DFT results

Task: estimate the r²SCAN result for BiInO4 in Cmmm.
Answer: B/G 2.41, longitudinal wave velocity 5.51 km/s, v_t 2.85 km/s, Debye-averaged speed of sound 3.19 km/s, θ_D 400 K and minimum lattice thermal conductivity 1.1 W/m-K

Task: estimate the r²SCAN result for Co4ZnGe6 in I-42m (remark: metallic, and in good metals electrons carry most of the heat).
Answer: B/G 1.93, longitudinal wave velocity 5.63 km/s, v_t 3.11 km/s, Debye-averaged speed of sound 3.47 km/s, θ_D 425 K and minimum lattice thermal conductivity 1.1 W/m-K

Q: What does r²SCAN give for Mn17Si2C4 in P21/m (remark: metallic, and in good metals electrons carry most of the heat)?
A: The B/G is 1.37, the longitudinal wave velocity is 5.87 km/s, the v_t is 3.57 km/s, the Debye-averaged speed of sound is 3.94 km/s, the θ_D is 524 K and the minimum lattice thermal conductivity is 1.4 W/m-K.

Q: What does r²SCAN give for HfZrTiPd4P4 in Pm (remark: metallic, and in good metals electrons carry most of the heat)?
A: The B/G is 2.23, the longitudinal wave velocity is 5.51 km/s, the v_t is 2.92 km/s, the Debye-averaged speed of sound is 3.26 km/s, the θ_D is 384 K and the minimum lattice thermal conductivity is 0.99 W/m-K.

Q: What does r²SCAN+U give for Ti2VO4 in Fdd2, orthorhombic?
A: The B/G is 2.05, the longitudinal wave velocity is 7.85 km/s, the v_t is 4.27 km/s, the Debye-averaged speed of sound is 4.76 km/s, the θ_D is 645 K and the minimum lattice thermal conductivity is 1.9 W/m-K.

Q: What does r²SCAN give for ScFeCoSi2 in I-4m2 (remark: metallic, and in good metals electrons carry most of the heat)?
A: The B/G is 1.72, the longitudinal wave velocity is 7.54 km/s, the v_t is 4.31 km/s, the Debye-averaged speed of sound is 4.79 km/s, the θ_D is 598 K and the minimum lattice thermal conductivity is 1.6 W/m-K.

Q: What does r²SCAN give for Heusler DyAu2In (remark: metallic, and in good metals electrons carry most of the heat)?
A: The B/G is 4.32, the longitudinal wave velocity is 3.19 km/s, the v_t is 1.34 km/s, the Debye-averaged speed of sound is 1.52 km/s, the θ_D is 164 K and the minimum lattice thermal conductivity is 0.43 W/m-K.

Task: estimate the r²SCAN+rVV10 result for PdSn4P2 in P2/m, monoclinic (remark: metallic, and in good metals electrons carry most of the heat).
Answer: B/G 2.40, longitudinal wave velocity 4.16 km/s, v_t 2.15 km/s, Debye-averaged speed of sound 2.41 km/s, θ_D 245 K and minimum lattice thermal conductivity 0.55 W/m-K

Task: estimate the r²SCAN result for Ru2Rh in C2/m (remark: metallic, and in good metals electrons carry most of the heat).
Answer: B/G 1.93, longitudinal wave velocity 6.59 km/s, v_t 3.65 km/s, Debye-averaged speed of sound 4.07 km/s, θ_D 508 K and minimum lattice thermal conductivity 1.4 W/m-K

Task: estimate the r²SCAN result for Y3GaOS in P21/m (remark: metallic, and in good metals electrons carry most of the heat).
Answer: B/G 1.59, longitudinal wave velocity 5.15 km/s, v_t 3.01 km/s, Debye-averaged speed of sound 3.34 km/s, θ_D 350 K and minimum lattice thermal conductivity 0.77 W/m-K

Task: estimate the r²SCAN result for FeCoPd4 in P4/mmm (remark: metallic, and in good metals electrons carry most of the heat).
Answer: B/G 2.65, longitudinal wave velocity 4.94 km/s, v_t 2.47 km/s, Debye-averaged speed of sound 2.77 km/s, θ_D 343 K and minimum lattice thermal conductivity 0.95 W/m-K

Task: estimate the r²SCAN result for LaPt3Sb in I4mm (remark: metallic, and in good metals electrons carry most of the heat).
Answer: B/G 3.53, longitudinal wave velocity 3.73 km/s, v_t 1.69 km/s, Debye-averaged speed of sound 1.91 km/s, θ_D 206 K and minimum lattice thermal conductivity 0.52 W/m-K

Task: estimate the r²SCAN result for Ca2FeAlAsO3 in P4/nmm, tetragonal (remark: metallic, and in good metals electrons carry most of the heat).
Answer: B/G 1.60, longitudinal wave velocity 6.76 km/s, v_t 3.95 km/s, Debye-averaged speed of sound 4.38 km/s, θ_D 549 K and minimum lattice thermal conductivity 1.4 W/m-K

Q: What does r²SCAN give for Ti2PtCu in P4/mmm, tetragonal (remark: metallic, and in good metals electrons carry most of the heat)?
A: The B/G is 2.78, the longitudinal wave velocity is 4.95 km/s, the v_t is 2.44 km/s, the Debye-averaged speed of sound is 2.74 km/s, the θ_D is 332 K and the minimum lattice thermal conductivity is 0.91 W/m-K.

Task: estimate the r²SCAN result for NaCuO in I4/mmm, tetragonal.
Answer: B/G 2.14, longitudinal wave velocity 4.73 km/s, v_t 2.54 km/s, Debye-averaged speed of sound 2.83 km/s, θ_D 343 K and minimum lattice thermal conductivity 0.90 W/m-K

Q: What does r²SCAN give for cubic TbH3 (remark: metallic, and in good metals electrons carry most of the heat)?
A: The B/G is 3.05, the longitudinal wave velocity is 4.34 km/s, the v_t is 2.07 km/s, the Debye-averaged speed of sound is 2.33 km/s, the θ_D is 338 K and the minimum lattice thermal conductivity is 1.1 W/m-K.